Calculated properties

| crystal | space group | system | functional | median group velocity of heat-carrying phonons along the direction of highest thermal conductivity [km s⁻¹] | median lifetime of heat-carrying phonons along the direction of highest thermal conductivity [ps] |
|---|---|---|---|---|---|
| h-BN | P63/mmc | at 600 K | r2SCAN+rVV10 | 9.8 | 2.8 |
| 1T-PtS2 | P-3m1 | at 600 K | r2SCAN+rVV10 | 2.7 | 21 |